{"formula": "Hf3Fe8Ga", "sg": "Cm, No. 8", "case": "neutral missing Fe atom (v(Fe)) (site 3 of 4), 36-atom host supercell", "xc": "r2SCAN", "electronic density of states near the Fermi level (within about 0.4 eV) [states/eV per atom]": 0.630, "spin polarization ratio near the Fermi energy [%]": -24.28, "total magnetization of the cell [μB]": 44.66, "maximum local spin moment [μB]": 2.559}
{"formula": "Sb2ScBiSe3Te3", "sg": "Pm, No. 6", "xc": "PBE0", "remark": "doubtful: it includes the strain energy of another functional's geometry", "mixing enthalpy with respect to R3m Sb2Sc2Se3Te3 and R3m Sb2Bi2Se3Te3 [meV/atom]": -11.16}